crystal & symmetry & system & method & average volume per atom [Å3/atom] \\
\hline
Cu$_{3}$WAsSe$_{3}$ & Cmc2$_{1}$ & no spin & DFT-r2SCAN & 21.9 \\
Li2Si4O9 & Ccc2 & - & r2SCAN+rVV10 & 12.1 \\
beta-Al2TiO5 & Cmcm & - & DFT-r2SCAN & 10.1 \\
Ba$_{2}$MgIr$_{2}$ & C2/m & - & r2SCAN+rVV10 & 26.8 \\
KNdCuWO$_{6}$ & P2$_{1}$ & - & DFT-HSE06 & 13.4 \\
BaV$_{4}$C$_{4}$ & P-42m & - & DFT-r2SCAN & 14.3 \\
ZrMnSi & P-62m & - & DFT-r2SCAN & 16.3 \\
tetragonal magnesium ruthenium fluoride (Mg₂RuF₆) & P4₂/mnm, no. 136 & - & DFT-r2SCAN & 11.5 \\
Ac$_{2}$SbN & P2$_{1}$/m & - & DFT-r2SCAN & 30.3 \\
RbHf$_{3}$N$_{4}$ & P-6m2 & - & DFT-r2SCAN & 13.7 \\
Cs$_{2}$AuTl$_{2}$In$_{3}$Ga & Imm2 & - & r2SCAN+rVV10 & 31.8 \\
Na$_{5}$NdO$_{4}$ & Immm & - & DFT-r2SCAN & 15.0 \\
ZrZnAsN & Pmmn & - & DFT-r2SCAN & 17.7 \\
Sc$_{6}$TeO$_{12}$ & R-3 & - & HSEsol & 11.1 \\
Ag$_{2}$Ru$_{2}$O$_{7}$ & Imma & - & DFT-r2SCAN & 11.7 \\
MnTiO$_{4}$ & P2/c & - & r2SCAN+U & 9.7 \\